r²SCAN gives the Ba3Au(11-20) surface (R-3m, No. 166) (13.8 Å thick) a mean distance to the nearest neighbour of 3.547 Å, a distance between the film's outermost nuclei of 11.77 Å and a shortest distance between two atoms of 3.196 Å.
PBEsol predicts that a substitutional Ba impurity at the Sr site in Sr2NiZn2P3 (P63/mmc, No. 194) (substituted fraction x = 1/12) (remark: doubtful) has a spin polarisation near the Fermi level of -1.07 % and a net spin moment of the cell of 0.177 μB.
PBEsol predicts that a neutral missing N atom (next to 3 Nb and 3 Ti) in TiNbWN3 (P3m1, No. 156) (24-atom supercell) has a density of states within about 0.4 eV of the Fermi level of 0.410 states/eV per atom.
PBEsol gives Sc3Al5Ir4Co2Ni2 (Pm, No. 6) a calculated band gap of 0.0 eV.
r²SCAN gives the (001) surface of K2NaNbSe4 (I-42m) (10.9 Å film) an electron affinity of 3.8 eV.
r²SCAN predicts that a substitutional vanadium impurity at the Sn site in stannite-type copper cobalt tin selenide (substituted fraction x = 1/4) has a lattice constant a of 5.618 Å, a lattice constant c of 11.29 Å, a mean distance from the doped site to its 4 nearest neighbours of 2.432 Å and a change in volume per atom of -1.492 %.
PBEsol predicts that a neutral missing Hf atom in Ti2Al2Hf2C5 (R-3m, No. 166) (33-atom simulation cell, with respect to the elemental phases) has a defect formation energy of 7.2 eV.
PBEsol predicts that Ru2Co5Ni3 (P3m1, No. 156) has a density of states within about 0.4 eV of the Fermi level of 1.201 states/eV per atom, a spin polarisation near the Fermi level of -30.82 % and a largest spin moment on one atom of 1.750 μB.
rev-vdW-DF2 gives a neutral Sn antisite on the Se site in HfSnSe2Te2 (P-3m1, No. 164) (24-atom supercell) a density of states within about 0.4 eV of the Fermi level of 0.313 states/eV per atom.
PET-OMAD-S (machine-learned potential) gives ScPd5Zn4 (P4/mmm, No. 123) a lowest optical phonon at the zone centre (negative if imaginary) of 58.10 cm⁻¹.
TPSS gives a neutral missing Al atom in Ta2Ir2AlSb (Fdd2, No. 43) (24-atom simulation cell, with respect to the elemental phases) (remark: doubtful: it includes the strain energy of another functional's geometry) a defect formation energy of 5.0 eV.
MN15-L predicts that Ta3Cr (P4/mmm) has a density of states within about 0.4 eV of the Fermi level of 1.119 states/eV per atom.
PBEsol predicts that C substituting for Si in Zr2MoSi2 (P4/mbm) (1 in 12) has a density of states within about 0.4 eV of the Fermi level of 0.397 states/eV per atom.
r2SCAN+rVV10 gives a substitutional Cu impurity at the Co site in V6RuCo (Pm-3, No. 200) (substituted fraction x = 1/4) a density of states within about 0.4 eV of the Fermi level of 0.854 states/eV per atom.
r2SCAN+rVV10 predicts that a substitutional Sn impurity at the Cr site (site 1 of 2) in CaCr2HfO6 (R3, No. 146) (substituted fraction x = 1/8) has a calculated widest gap near the Fermi level of 2.093 eV and a calculated gap between filled and empty levels of 0.000 eV.
r2SCAN+D3(BJ) gives a two-dimensional crystal of Hf4ZrS4Se6 (Cm, No. 8) (2 layers thick) a cleavage energy of 0.4 J/m².